Simulation summary

Q: What does r²SCAN+rVV10 give for a single CO molecule on suspended graphene with a one-ring hexavacancy whose 6 edge carbons are substituted by nitrogen?
A: The zero-point correction to the energy relative to the free gas (at the transition state for passing through) is 0.039 eV.